DFT results

Calculations on the reaction O-H* + Hf(MeCp)2Me(OMe) → O-Hf(MeCp)2Me* + MeOH (first ligand exchange) on SiO2(101) surface (α-cristobalite) bearing 4.9 OH/nm² as single silanols (in-plane supercell area 1.63 nm²) with transition-state theory on ωB97M-V//r2SCAN+rVV10 (remark: r2SCAN+rVV10 missed its lab check on barriers) yield a log10 of the rate coefficient in s⁻¹ for crossing the barrier out of the adsorbed state at 100 °C of 7.1, a log10 of the rate coefficient in s⁻¹ for crossing the barrier out of the adsorbed state at 200 °C of 8.1, a log10 of the rate coefficient in s⁻¹ for crossing the barrier out of the adsorbed state at 300 °C of 8.8 and a log10 of the rate coefficient in s⁻¹ for crossing the barrier out of the adsorbed state at 400 °C of 9.2.
With r2SCAN+rVV10, we obtain for BCl3 on amorphous HfO2 (6.7 F per nm²) (non-dissociative adsorption, θ = 0.84 nm⁻²) (remark: not checked against measurements; one small patch, and a learned potential made the glass; the surface is metastable, as it has a lower form) an adsorption energy (negative if bound) of -1.52 eV.
Calculations on an O atom (bonded to 3 In at 2.12 to 2.17 Å) in amorphous In-Ga oxide (In:Ga = 3:1) (defect-free, quenched sample 3) with r2SCAN with semicore states (remark: such values missed their lab check; a learned potential made the glass) yield a C_Q(¹⁷O) of 3.58 MHz.
With ωB97M-V//ωB97X-D3(BJ), we obtain for the gas-phase dissociative ionization e⁻ + HiPr-fmd → CH3CHNHCHNCH(CH3)2⁺ + CH3 + 2 e⁻ (parent molecule: N,N'-diisopropylformamidine) a thermodynamic threshold (T = 0 K) of 9.18 eV.